First-principles data

| Compound | Theory | Remark | Result |
|---|---|---|---|
| Fm-3m Pt(111) on Pnma Pt3Ge2(001) | r2SCAN+rVV10 | - | work of separation 2.92 J/m²; shortest distance across 2.35 Å; contact potential 0.946 eV |
| film of tetragonal TiSb2(110) on cubic HfN(100) | r2SCAN+rVV10 | - | work of separation 1.64 J/m²; shortest distance across 2.95 Å; contact potential 2.80 eV |
| bilayer MgPSe3 | r2SCAN+rVV10 | this method failed a lab check: work of separation | work of separation 0.235 J/m² |
| film of tetragonal Sn(100) on hexagonal LaCu2(10-11) | r2SCAN+rVV10 | - | work of separation 1.98 J/m²; shortest distance across 2.59 Å; contact potential 1.00 eV |
| film of cubic GaAs(110) on rhombohedral CaSnO3(10-14) | r2SCAN+rVV10 | - | work of separation 1.34 J/m²; shortest distance across 1.90 Å; interface dipole 0.585 eV |
| film of cubic Ti3AlN(100) on cubic GeTe(100) | r2SCAN+rVV10 | this method failed a lab check: work of separation | work of separation 1.56 J/m² |
| Ba(110)/Al-ended 211 MAX-type Nb2AlC(0001) | r2SCAN+rVV10 | - | work of separation 1.57 J/m²; work of adhesion (at most twice the metal's surface energy) 0.798 J/m²; contact angle 0 degrees; spacing 2.73 Å |
| film of cubic NiAl(111) on trigonal CaZn2P2(0001) | r2SCAN+rVV10 | this method failed a lab check: work of separation | work of separation 2.89 J/m² |
| film of hexagonal CdS(10-10) on tetragonal Ba2HfS4(001), fit 2 | r2SCAN+rVV10 | - | work of separation 0.533 J/m²; shortest distance across 2.53 Å; interface dipole 1.21 eV |
| Ru(0001) on MgF2(100) (rutile structure) | r2SCAN+rVV10 | this method failed a lab check: a work of adhesion's change between two substrates | work of separation 0.500 J/m²; work of adhesion (at most twice the metal's surface energy) 0.505 J/m²; contact angle 148 degrees |
| film of hexagonal NbN(10-10) on rhombohedral CdCN2(11-20), fit 2 | r2SCAN+rVV10 | this method failed a lab check: work of separation | work of separation 0.757 J/m² |
| film of hexagonal WC(11-20) on cubic Cu(111), fit 2 | r2SCAN+rVV10 | - | work of separation 3.53 J/m²; shortest distance across 1.98 Å; contact potential -0.265 eV |
| film of cubic Pt(110) on rhombohedral B6As(01-12) | r2SCAN+rVV10 | this method failed a lab check: work of separation | work of separation 3.46 J/m² |
| film of tetragonal ZnSnP2(110) on tetragonal BaTiO3(110) | r2SCAN+rVV10 | - | work of separation 1.16 J/m²; shortest distance across 2.07 Å; interface dipole 1.81 eV |
| film of cubic ZrN(100) on tetragonal CaO2(001) | r2SCAN+rVV10 | this method failed a lab check: work of separation | work of separation 5.56 J/m² |
| film of cubic YRh2(111) on cubic TbHg(111), fit 2 | r2SCAN+rVV10 | - | work of separation 3.94 J/m²; shortest distance across 2.73 Å; contact potential 0.619 eV |